DFT results

a Si dangling bond (backed by two N and one O) with added H near the interface of SiO2 on Si3N4 (0.7 Å into the amorphous Si3N4 from interface 2) was studied in DFT (r2SCAN) (remark: one site in one model; shallow levels aren't counted; a lower structure may be missing), where its stable charge across the gap of amorphous Si3N4 equals 0.00 e.